Simulation summary

| formula | case | functional | remark | ²H QCC (C_Q) [MHz] | η (EFG) |
|---|---|---|---|---|---|
| amorphous InGaZnO4 | H atom (of a hydroxyl; nearest O at 1.035 and 1.48 Å; its O has Ga at 1.86 Å (which has 5 O), In at 2.17 Å (6 O)) at interstitial H (charge +1; as a hydroxyl; nearest metals Ga at 2.3 Å, Zn at 2.6 Å, In at 2.8 Å, In at 2.9 Å and In at 3.0 Å) | r²SCAN | such values missed their lab check, which had only other elements; a learned potential made the glass; includes a lasting rearrangement of the glass | 0.129 | 0.07 |